Simulation summary

LAK on r²SCAN geometries gives a Ga atom (bonded to 5 O; 2.60 Å from the defect) at an O vacancy (charge +2; the missing O was bonded to 1 In, 1 Ga and 1 Zn; nearest metals Zn at 1.7 Å, Ga at 2.0 Å, In at 2.3 Å, Ga at 2.6 Å and Ga at 2.8 Å) in a-InGaZnO (In:Ga:Zn = 1:3:2) (remark: such values missed their lab check; a learned potential made the glass) a ⁷¹Ga quadrupolar coupling constant C_Q of 17.9 MHz.
r2SCAN predicts that amorphous Ni50Zr50 with one Ni atom replaced by Rh (mean value over the sites sampled) (remark: not checked against measurements; a learned potential made the glass; only 1 site gave a value; sites were chosen for an easy hop of the host's atom) has a defect-pair binding energy with a neighbouring V_Ni (positive: attractive, negative: repulsive) of -0.07 eV and a hopping barrier to a neighbouring vacant Ni site of 0.52 eV.
LAK on r²SCAN geometries gives an In atom (neighbours O at 2.08, 2.10, 2.11, 2.13 and 2.32 Å; nearest metal Ga at 3.14 Å; 3.81 Å from the defect) at an O vacancy (charge +1; the missing O was bonded to 1 In, 1 Ga and 2 Zn; nearest metals Ga at 1.6 Å, In at 2.1 Å, Zn at 2.5 Å, Zn at 2.5 Å and Zn at 3.7 Å) in amorphous InGaZnO4 (cooled at 3 K/ps) (remark: a learned potential made the glass; this form is never the stable one in HSE06) a N_s↑ − N_s↓ in the atom's PAW sphere of 0.003 electrons, a p-orbital spin population in the atom's PAW sphere of 0.000 electrons and a d spin density integrated over the atom's PAW sphere of 0.000 electrons.
PW6B95-D3(BJ) on a saddle from the learned potential OrbMol-v2 predicts that the bimolecular gas-phase addition step BH3 + RuOF4 → RuH(BH2O)F4 (remark: not checked against measurements; DFT didn't confirm this saddle) has an electronic energy of the transition state for step 1 of 2 on the singlet pathway relative to the separated reactants of 1.6 kJ/mol and an electronic energy of the transition state for step 2 of 2 on the singlet pathway relative to the separated reactants of -25.9 kJ/mol.